Simulation summary

* sapphire (Al2O3), zinc–zinc defect pair (Zn_{Al}–Zn_{Al}), charge 0, spin 1, about Ci symmetry, nucleus: O with 3 Al at 1.83 to 1.94 Å and 1 Zn at 1.93 Å, 2.82 Å from the atom with the most spin, mean of 2 alike: HSE06 hybrid DFT (remark: HSE06, which gave the structure, may spread the hole too far) spin-up minus spin-down p occupation in the atom's PAW sphere 0.066 electrons
* monoclinic ZrO2 (P21/c), Hf on Zr's site next to Y on Zr's site, charge +1, spin 1, about C1 symmetry, nucleus: O with 3 Zr at 2.07 to 2.17 Å, 2.67 Å from the atom with the most spin: HSE06 hybrid DFT spin-up minus spin-down p occupation in the atom's PAW sphere 0.052 electrons
* wurtzite AlN (P63mc), B on Al's site next to Sc on Al's site, charge +1, spin 1/2, about Cs symmetry, nucleus: N with 1 B at 1.48 Å, 2 Al at 1.93 Å and 1 Sc at 2.12 Å, 3.25 Å from the atom with the most spin: HSE06 hybrid DFT spin-up minus spin-down p occupation in the atom's PAW sphere 0.016 electrons
* monoclinic Ga2O3, iron–aluminum defect pair (Fe_{Ga}–Al_{Ga}), charge 0, spin 5/2, on the Ga site with 6 O at a mean 2.00 Å and the Ga site with 6 O at a mean 2.00 Å, about C1 symmetry, nucleus: O with 2 Ga at 1.83 to 1.95 Å and 1 Fe at 1.96 Å, 1.96 Å from the atom with the most spin: HSE06 hybrid DFT spin-up minus spin-down p occupation in the atom's PAW sphere 0.106 electrons
* baddeleyite-type HfO2, vanadium on the hafnium site, charge -1, spin 1, about C1 symmetry, nucleus: O with 3 Hf at 2.12 to 2.18 Å and 1 V at 2.30 Å, 2.3 Å from the atom with the most spin: HSE06 hybrid DFT spin-up minus spin-down p occupation in the atom's PAW sphere -0.008 electrons
* zircon-type HfSiO4, cobalt on the hafnium site, charge -3, spin 1, about C2v symmetry, nucleus: O with 1 Si at 1.60 Å, 1 Hf at 2.10 Å and 1 Co at 2.15 Å, 2.15 Å from the atom with the most spin, mean of 2 alike: HSE06 hybrid DFT spin-up minus spin-down p occupation in the atom's PAW sphere 0.005 electrons
* HfZrO4 (Pc), Ta on Hf's site next to a vacancy of O, polar orthorhombic phase, Hf and Zr in alternate (001) planes, charge 0, spin 1/2, on the O site with 2 Hf and 2 Zr at a mean 2.19 Å, about C1 symmetry, nucleus: O with 2 Zr at 2.02 to 2.18 Å and 1 Hf at 2.08 Å, 3.5 Å from the atom with the most spin: HSE06 hybrid DFT spin-up minus spin-down p occupation in the atom's PAW sphere 0.011 electrons